Calculated properties

With scalar-relativistic CCSD(T), we obtain for the Pd–Hf pair (neutral atoms, isolated) (zero of energy at infinitely separated atoms, lowest electronic state obtained) (remark: not checked against measurements) an interaction energy at a separation of 0.9 Å of 372.9 eV and an interaction energy at a separation of 1 Å of 223.2 eV.

Calculations on the reaction Ru(cymene)(tmm)* → Ru(cyclo[C(C(CH3)2)CHCHC(CH3)CHCH])(tmm)* + H* on Ru(0001) (cymene: p-cymene, tmm: trimethylenemethane) with harmonic transition-state theory on RPBE//rev-vdW-DF2 yield a base-10 logarithm of the per-site reverse rate constant in s⁻¹ at 300 °C and unit coverages of -10.1 and a log10 of the probability of reaction per surface impingement from the gas at 300 °C of -16.9.

Calculations on antipolar orthorhombic (Pbca) HfO2 with Gd on 3.12% of the cation sites, Sc on 3.12% of the cation sites and compensating vacancies on 1.56% of the O sites (stress-free, one quasi-random Hf30GdScO63 cell) with DFT (r2SCAN) (remark: not checked against measurements; 4f levels left out) yield a calculated energy gap (counting any defect levels) of 4.45 eV.

With hybrid DFT (HSE06), we obtain for substitutional Ir on the Si site (Ir(Si)) in 4H-SiC in P6_3mc (Wyckoff position 2b, coordinated by 4 C at an average distance of 1.89 Å, chemical potentials referenced to the elemental phases (Δμ_i = 0)) (remark: a hybrid suits this metal reservoir poorly; not checked against measurements) an energy of defect formation with the Fermi level at the gap centre of 4.56 eV, a defect charge state q (E_F at midgap) of 1 e, a defect formation energy at the valence band maximum (q = +1) of 2.99 eV, a defect formation energy at the valence band maximum (q = 0) of 4.76 eV, a defect formation energy at the valence band maximum (q = -1) of 7.08 eV and a defect formation energy at the valence band maximum (q = -2) of 9.85 eV.

Calculations on YPtSn in Pnma (r2SCAN structure, axes b < a < c) with HSE06 + Boltzmann transport with a constant mean free path (remark: not checked against measurements) yield a transverse Lorentz-force magnetoresistance Δρ/ρ (mean over three axes, B × MFP = 100 T nm) of 2.4 %, a transverse Lorentz-force magnetoresistance Δρ/ρ (mean over three axes, B × MFP = 1000 T nm) of 51 %, an ordinary (orbital) longitudinal magnetoresistance averaged over three axes at a field–mean-free-path product of 100 T nm of 1.5 % and an ordinary (orbital) longitudinal magnetoresistance averaged over three axes at a field–mean-free-path product of 1000 T nm of 28 %.

Calculations on a free-standing (100) slab of antipolar orthorhombic (Pbca) ZrO2 with 6 cation layers (+3% biaxially strained bare slab, indexed to a 10.1 × 5.3 × 5.1 Å cell) with LDA on r2SCAN+rVV10 geometries (remark: not checked against measurements) yield a relative energy of the identically strained bulk counterpart (unstrained monoclinic P21/c bulk taken as zero) of 144.6 meV per cation.

Calculations on substitutional defect Hf_S in an unsupported 2H-WS2 sheet one monolayer thick with rev-vdW-DF2 yield a lowest-energy charge state for a mid-gap Fermi level of 0.00 e.

Calculations on rutile TiO2 with 1 Ti replaced by Hf in a supercell of 8 formula units ((101)-oriented film, in-plane lattice parameters fixed to those of MoO2, space group P1) with DFT (PBEsol) (remark: not checked against measurements; for one orientation of the dopants) yield an elastic strain energy relative to the stress-free state of 52.9 meV per formula unit, a ⟨σ_∥⟩ (tension positive) of 7.3 GPa, an ε_in-plane imposed through the basal lattice constant (tensile strain positive) of 4.63 % and an in-plane strain ε_∥ applied via c (> 0 for tension) of -6.83 %.

With ωB97M-V//ωB97X-D3(BJ), we obtain for the gas-phase ion-pair formation e⁻ + ZnEt(NiPr2) → Zn(NiPr2)⁻ + C2H5⁺ + e⁻ (remark: not checked against measurements) a 0 K thermochemical limit for the reaction of 9.71 eV.

Calculations on slip by 1/3[11-20] on (0001) in Al2O3 in R-3c (d = 0.48 Å between the atomic planes on either side of the cut) with PBEsol on r2SCAN geometries (remark: not checked against measurements; the true top may lie between two points) yield an unstable stacking fault energy γ_usf with in-plane relaxation also allowed of 2419 mJ/m².

With r2SCAN-D4//ωB97X-D3(BJ), we obtain for the gas-phase dissociative ionization e⁻ + HNsBu2 → CH3CH2CH(CH3)NH + CH3CHCH2CH3⁺ + 2 e⁻ (parent molecule: di-sec-butylamine) a 0 K thermochemical limit for the reaction of 10.26 eV.

With ωB97M-V//ωB97X-D3(BJ), we obtain for the gas-phase electron-impact dissociative ionization TaCl4Br + e⁻ → Br⁺ + TaCl4 + 2e⁻ (remark: not checked against measurements) a 0 K thermochemical limit for the reaction of 14.45 eV.

Calculations on the intermediate in the aqueous oxidation of the Si-Si bond of SiH2(OH)-Si(GeH3)3 (a cluster model of SiGe) by HO2⁻ (3 further explicit waters, etchant at 1 mol/L, multistep oxidation; at this point: adduct) with B3LYP-D4/C-PCM yield a length of the Si–Si bond to the leaving group of 2.388 Å.

Calculations on a Ga atom (bonded to 4 O; 3.42 Å from the defect) at an O vacancy holding one H (charge -1; as H on metal; the missing O was bonded to 3 Ga; nearest metals Ga at 1.3 Å, Ga at 2.0 Å, Ga at 2.4 Å, Ga at 3.0 Å and Ga at 3.5 Å) in amorphous oxide of Ga and Zn in the atomic ratio 5:1 with DFT (r2SCAN) (remark: such values missed their lab check; a learned potential made the glass; metals trap two of the electrons, and in HSE06 such forms are almost never as stable as charge +1) yield a C_Q(⁷¹Ga) of 41.8 MHz and an EFG asymmetry parameter η of 0.28.

With binary-encounter-Bethe (BEB) theory on Hartree-Fock orbitals with an ωB97M-V threshold, we obtain for gaseous AsO2Br (name: bromodioxoarsenic) (remark: not checked against measurements) a Maxwellian-averaged ionization rate coefficient at an electron temperature of 2 eV of 8.6e-17 m³/s, a Maxwellian-averaged ionization rate coefficient at an electron temperature of 3 eV of 1e-15 m³/s, a Maxwellian-averaged ionization rate coefficient at an electron temperature of 5 eV of 8.4e-15 m³/s and a Maxwellian-averaged ionization rate coefficient at an electron temperature of 10 eV of 5.1e-14 m³/s.

With LAK on r2SCAN geometries, we obtain for an In atom (bonded to 6 O; 3.59 Å from the defect) at an O vacancy (charge 0; the missing O was bonded to 2 Ga and 1 Zn; nearest metals Ga at 1.4 Å, Ga at 1.5 Å, Zn at 2.8 Å, In at 2.9 Å and In at 3.4 Å) in amorphous InGaZnO4 (remark: such values missed their lab check, which had only other elements; a learned potential made the glass; includes a lasting rearrangement of the glass; the sign means little, as η is near 1) a nuclear quadrupole interaction constant C_Q(¹¹⁵In) of 171 MHz.

With hybrid DFT (HSE06), we obtain for substitutional Sc on the Hf site (Sc(Hf)) in 1T-HfS2 (remark: not checked against measurements) a maximum stable charge state of 0.00 e and a lowest stable defect charge state of -1 e.

With CCSD(T)//ωB97X-D3(BJ), we obtain for the gas-phase dissociative electron attachment e⁻ + InH3(SMe2) → InH2(SMe2) + H⁻ (remark: not checked against measurements) a 0 K thermochemical limit for the reaction of 2.41 eV.

With DFT (r2SCAN), we obtain for a Zn atom (bonded to 3 O and 1 H; to 4 O without the defect; 2.05 Å from the defect) at an O vacancy holding two H (charge +2; as one H on metal and a hydroxyl; the missing O was bonded to 2 In and 2 Zn; nearest metals In at 2.0 Å, Zn at 2.2 Å, In at 2.4 Å, Zn at 2.7 Å and Zn at 3.1 Å) in In-Ga-Zn oxide (amorphous, 3:1:1 metal atomic ratio) (remark: such values missed their lab check; a learned potential made the glass) a zinc-67 quadrupolar coupling C_Q of 36.2 MHz and an EFG asymmetry parameter η of 0.72.

With ωB97M-V//ωB97X-D3(BJ), we obtain for vapor-phase Zn(CF3) splitting into one zinc atom and CF3 (remark: not checked against measurements) a bond dissociation energy (BDE) at 0 K of 0.74 eV.

Calculations on a Pt–O defect pair (Pt(Si)–O(i)) in diamond cubic Si in Fd-3m (charge -1, Cs symmetry, atom: the defect's O, with 2 Si as neighbours) with DFT (r2SCAN) yield a Si–O–Si bond angle of 176 deg.

Calculations on the etch step (*Ge)GeI3 → *GeI + GeI2(g) (GeI2 leaving) on H/Ge(111) at a coverage of one H on every top-layer Ge atom (computational cell spanning 1.25 nm² in the surface plane) with r2SCAN+rVV10 (remark: its k-points omit Γ, so the gap may be too wide) yield a highest occupied level of the slab relative to the vacuum level before reaction of -5.19 eV, a vacuum-aligned LUMO level of the starting slab of -4.01 eV, a highest occupied orbital energy ε_HOMO of the slab relative to E_vac (post-step, any volatile product removed) of -4.95 eV and a bottom of the slab's unoccupied states relative to vacuum at the end of the step, with any evolved gas removed of -3.46 eV.

With r2SCAN+SOC + Boltzmann transport with a constant mean free path, we obtain for ZrRe2 in P63/mmc (r2SCAN structure) (remark: not checked against measurements) a transverse Lorentz-force magnetoresistance Δρ/ρ (mean over three axes, B × MFP = 100 T nm) of 1.1 %, a transverse Lorentz-force magnetoresistance Δρ/ρ (mean over three axes, B × MFP = 1000 T nm) of 39 %, an ordinary (orbital) longitudinal magnetoresistance averaged over three axes at a field–mean-free-path product of 100 T nm of 0.27 % and an ordinary (orbital) longitudinal magnetoresistance averaged over three axes at a field–mean-free-path product of 1000 T nm of 6.7 %.

With r2SCAN+rVV10//rev-vdW-DF2, we obtain for Al-terminated Al3Ti(110) with an adlayer of H atoms (1.4 nm² of surface per periodic cell) (remark: not checked against measurements; the surface itself rearranges) a mean reaction energy per adsorbate for forming the adlayer from H2(g), at 23.6 nm⁻² of -0.10 eV.

With rev-vdW-DF2//r2SCAN+rVV10, we obtain for the reaction LaI* + F* + HI(g) → LaI2* + HF(g) at a top La atom (originally bonded to 9 F) on (0001) LaF3 (simulation cell with a 1.33 nm² cross-section parallel to the surface) (remark: not checked against measurements) a ligand uptake energy (negative = exothermic) of -0.03 eV.

Calculations on surface decomposition of AlHF* to AlH* + F* on the Al termination of Al3Ta(110) with r2SCAN+rVV10//rev-vdW-DF2 (remark: this method puts whole depositions too far uphill) yield a reaction energy for separately adsorbed reactants and products of 0.78 eV.

With PBE0-D3(BJ)//ωB97X-D3(BJ), we obtain for H-atom loss on electron ionization of gaseous HOI (products: IO⁺ + H + 2 e⁻) (remark: not checked against measurements) a 0 K thermochemical limit for the reaction of 13.71 eV.

Calculations on a substitutional fluorine impurity (F_O) in amorphous In-Ga-Zn-O of composition In:Ga:Zn = 1:3:2 (Q = +1, fluoride ion, CN = 3, r(Ga–F) = 1.95/2.12/2.18 Å) with DFT (r2SCAN) (remark: a learned potential made the glass) yield a harmonic frequency of the defect's highest localized mode with the host clamped of 412 1/cm and an atoms-in-molecules (AIM) charge on that fluorine atom of -0.79 e.

Calculations on HBr adsorbed on the Mo(110) surface precovered with 8.0 × 10^14 N atoms/cm² (1.12 nm² of surface per periodic cell) with optB88-vdW//rev-vdW-DF2 (remark: the same calculation in rev-vdW-DF2 missed its lab check on clean surfaces; it binds differently on the clean surface) yield an E_ads − E_ads(clean surface), positive if weaker of 0.17 eV.

With PBE0-D3(BJ)//ωB97X-D3(BJ), we obtain for the gas-phase dissociative electron attachment e⁻ + PH2(OMe) → PH(OMe) + H⁻ (remark: not checked against measurements) a 0 K thermochemical limit for the reaction of 2.58 eV.

Calculations on ZrCuSiP in P4/nmm (r2SCAN-optimized geometry) with HSE06 + Boltzmann transport with a constant mean free path (remark: the same calculation in r2SCAN missed its lab check; a component's sign depends on the scattering that is assumed; so anisotropic that a polycrystal's value can lie far from the mean) yield a normal Hall coefficient at 295 K (low field along a, negative for n-type conduction) of -13.6 ×10⁻¹⁰ m³/C, an ordinary part of the weak-field Hall coefficient at 295 K for H//c (R_H < 0 if electron-like) of -0.687 ×10⁻¹⁰ m³/C and a directional mean of the ordinary Hall coefficient for ω_cτ ≪ 1 at 295 K (R_H < 0 for electrons) of -9.27 ×10⁻¹⁰ m³/C.

With hybrid DFT (HSE06), we obtain for (O2)_i in amorphous In–Ga–Zn–O (In:Ga:Zn = 5:1:3) (site beside a cavity, triplet O2 when q = 0, no metal–O bond at either end) (remark: a learned potential made the glass; not checked against measurements, and a related check on crystals missed; one site in one model; includes a lasting rearrangement of the glass) an effective electron–electron correlation energy U of 0.52 eV.